Computed values

## CaCo2SiGe (space group I4mm), Sn substituting for Si, 1 in 5
optB86b-vdW results
remark: doubtful: it includes the strain energy of another functional's geometry
ΔE_sub: 1.33 eV

## Ti3Pt (space group Pm-3n), Al substituting for Ti, 1 in 24
GGA-PBEsol results
ΔE_sub: -0.15 eV

## K₂MgCoH₆(11-20) slab (space group P-3m1), slab thickness = 11.5 Å
HSE results
remark: doubtful: it includes the strain energy of another functional's geometry
specific surface energy: 0.15 J/m^2

## Mg2Zn3S3Te2 (space group R3m), (11-20) surface, 6.1 Å film
HSE results
specific surface energy: 0.37 J/m^2

## InAlPAs (space group I212121), Sn substituting for Al, 1 in 8
r²SCAN+D3(BJ)-ATM results
ΔE_sub: 2.20 eV

## Hf3Zr3CN3 (space group P1), neutral Hf vacancy (site 3 of 3), 30-atom cell
HSE results
DOS near EF (about ±0.4 eV): 0.327 states/eV per atom

## beta-Ti₃Au (space group Pm-3n)
TASK results
DOS near EF (about ±0.4 eV): 0.877 states/eV per atom

## TaMoSi(100) slab (space group Pnma), slab thickness = 10.2 Å
LDA results
DOS near EF (about ±0.2 eV): 0.757 states/eV per atom

## Ag₆InSb (space group Pmm2), neutral silver antisite on the indium site, 32-atom host supercell, chemical potentials taken from the elemental phases
BLYP results
remark: doubtful: it includes the strain energy of another functional's geometry
E_f: -0.25 eV

## Hf₃GaC₂ (space group P6₃/mmc), neutral interstitial nitrogen atom, cell size N_atoms = 36
HSEsol results
DOS near EF (about ±0.4 eV): 0.209 states/eV per atom

## Ruddlesden-Popper Ba2ZrO4 (space group I4/mmm), (100) surface, 6.3 Å film
rigid-ion Morse (force field) results
specific surface energy: 1.21 J/m^2

## Ti₂In (space group I4/mmm), substitutional lead on the indium site, site fraction 1/9
GGA-PBEsol results
ΔE_sub: 0.20 eV

## alpha-cristobalite SiO₂ (space group P4₁2₁2), substitutional cadmium on the silicon site, site fraction 1/8
HSE results
remark: doubtful: the cell isn't fully relaxed
computed maximum gap around the Fermi energy: 3.909 eV
computed energy separation between the highest filled and lowest empty states: 2.115 eV
net magnetic moment of the simulation cell (spin only): 2 μ_B
maximum local spin moment: 0.731 μ_B
expt.: undoped SiO2 (phase not stated): band gap = 9.0 eV (indirect)

## Cu₂GaAlS₄ (space group I-42m), substitutional chlorine on the sulfur site, site fraction 1/16
HSE results
computed energy separation between the highest filled and lowest empty states: 0.000 eV

## RbScO2, (110) film, about 10 Å thick (on the ordered crystal's own axes), with Na for the outermost Rb
HISS results
IP: 6.27 eV

## CoTiRhSe4 (space group Cm), (010) surface, 7.0 Å film
HSE results
EA: 4.69 eV